DFT results

FeGe(OH)₆ [P1, #1]
functional: HSEsol
magnetization M: 0.14 Bohr magnetons per atom